Calculations on GaNiCr4S8 [I-4m2, no. 119] with DFT-LDA yield a density of states within about 0.4 eV of the Fermi level of 0.429 states/eV per atom, a spin polarisation near the Fermi level of 60.87 % and a largest spin moment on one atom of 2.957 μB.
With HSE06 hybrid DFT, we obtain for Ni15PtCo4 [P4/mmm, no. 123] a density of states within about 0.4 eV of the Fermi level of 0.364 states/eV per atom, a spin polarisation near the Fermi level of -38.34 % and a largest spin moment on one atom of 2.251 μB.
Calculations on Sb replacing Si (SbSi) in Co3Ta2Si [P63/mmc, no. 194] (site fraction 1/6) with r²SCAN+SOC yield a density of states within about 0.4 eV of the Fermi level of 0.919 states/eV per atom.
Calculations on GaAuZr [P3m1, no. 156] with r2SCAN meta-GGA yield a density of states within about 0.4 eV of the Fermi level of 0.282 states/eV per atom.
Calculations on a neutral missing Al atom (VAl) (next to 2 Al and 3 Ni) in Al3NiY3 [P-1, no. 2] (supercell of 28 atoms) with HSE06 hybrid DFT yield a density of states within about 0.4 eV of the Fermi level of 0.613 states/eV per atom.
Calculations on SnGaAuZr [Pmmm, no. 47] with HISS yield a density of states within about 0.4 eV of the Fermi level of 0.351 states/eV per atom.
Calculations on ordered Ba0.5Sr0.5Al2 [F-43m, no. 216] with LAK yield a density of states within about 0.4 eV of the Fermi level of 0.465 states/eV per atom.
Calculations on Ni4PtCo [Cmmm, no. 65] with r2SCAN meta-GGA yield a density of states within about 0.4 eV of the Fermi level of 1.005 states/eV per atom, a spin polarisation near the Fermi level of -71.58 %, a shear modulus (Hill average) of 102.0 GPa, a Young's modulus (Hill average) of 264.8 GPa, a largest spin moment on one atom of 2.059 μB and a Poisson's ratio (Hill average) of 0.298.
With r²SCAN+rVV10, we obtain for a neutral Y vacancy in Y3PdZn3Ge2 [P31m] (54-atom cell) a density of states within about 0.4 eV of the Fermi level of 0.384 states/eV per atom.
With DFT-LDA, we obtain for Sn3Pd3Cu5 [Cm, no. 8] a density of states within about 0.4 eV of the Fermi level of 0.310 states/eV per atom.
Calculations on Fe replacing Si (FeSi) in CsCl-type RuSi (site fraction 1/16) with DFT-LDA yield a density of states within about 0.4 eV of the Fermi level of 0.295 states/eV per atom, a spin polarisation near the Fermi level of -26.58 %, a net spin moment of the cell of 4.005 μB and a largest spin moment on one atom of 2.933 μB.
Calculations on AlZn3Y4 [R-3m, no. 166] with TM yield a density of states within about 0.4 eV of the Fermi level of 0.760 states/eV per atom.